DFT results

DFT (LDA) run on tetragonal iron(II) sulfide finished: DOS near EF (about ±0.4 eV) = 0.615 states/eV per atom
DFT (PBE) run on GdRu2Si2 (space group I4/mmm), Au substituting for Ru, 10% Au finished: DOS near EF (about ±0.4 eV) = 0.504 states/eV per atom, spin polarisation of the electronic states near the Fermi level = -13.00 %, total magnetic moment per cell = 35.3 Bohr magnetons, largest on-site spin moment = 6.802 Bohr magnetons
DFT (PBEsol) run on Ru4IrCu3Al6 (space group Amm2) finished: DOS near EF (about ±0.4 eV) = 0.499 states/eV per atom
DFT (PBEsol) run on cubic ordered Hf0.75Ti0.25N (space group Pm-3m), neutral hafnium vacancy defect, supercell of 32 atoms finished: DOS near EF (about ±0.4 eV) = 0.349 states/eV per atom
DFT (LDA) run on Sn3Si5 (space group P3m1) finished: DOS near EF (about ±0.4 eV) = 0.075 states/eV per atom
DFT (PBE) run on cubic V3Al (space group Pm-3n) finished: DOS near EF (about ±0.4 eV) = 1.471 states/eV per atom, spin polarisation of the electronic states near the Fermi level = -7.21 %, largest on-site spin moment = 0.256 Bohr magnetons
DFT (PBEsol) run on MnP-type palladium monogermanide (space group Pnma), silicon replacing germanium, with 12.5% silicon finished: DOS near EF (about ±0.4 eV) = 0.279 states/eV per atom
optB86b-vdW run on rhombohedral TiVCN (space group R3m) finished: DOS near EF (about ±0.4 eV) = 0.450 states/eV per atom
DFT (r2SCAN) run on tetragonal tetrapalladium sulfide (space group P-42_1c), phosphorus replacing sulfur, on 1 of 8 sublattice sites finished: DOS near EF (about ±0.4 eV) = 0.546 states/eV per atom
DFT (LDA) run on Nb2WVO8 (space group P2/m), Se substituting for O (next to 2 Nb and 1 W), 1 in 16 finished: DOS near EF (about ±0.4 eV) = 0.535 states/eV per atom, spin polarisation of the electronic states near the Fermi level = 26.61 %, total magnetic moment per cell = 3.591 Bohr magnetons, largest on-site spin moment = 1.110 Bohr magnetons
DFT (PBE) run on orthorhombic LaPtInSi2 (space group Pmm2), germanium replacing silicon (site 3 of 4), with 25% germanium finished: DOS near EF (about ±0.4 eV) = 0.368 states/eV per atom
PBE+D3(BJ) run on monoclinic ordered Ta0.75Nb0.25S2 (space group C2/m), phosphorus replacing sulfur (site 3 of 4), with 12.5% phosphorus finished: DOS near EF (about ±0.4 eV) = 0.430 states/eV per atom
DFT (PBE) run on tetragonal LaAuAl3 (space group I4mm), platinum replacing gold, on 1 of 5 sublattice sites finished: DOS near EF (about ±0.4 eV) = 0.329 states/eV per atom
DFT (PBE) run on rhombohedral ScTiN2 (space group R-3m), neutral scandium vacancy defect, supercell of 28 atoms finished: DOS near EF (about ±0.4 eV) = 0.239 states/eV per atom
DFT (PBEsol) run on Y5Pb3 (space group P63/mcm), neutral Pb vacancy, 32-atom cell finished: DOS near EF (about ±0.4 eV) = 0.802 states/eV per atom
PW91 run on BaIn2SiGe (space group I4mm), neutral Ge vacancy, 25-atom cell finished: DOS near EF (about ±0.4 eV) = 0.405 states/eV per atom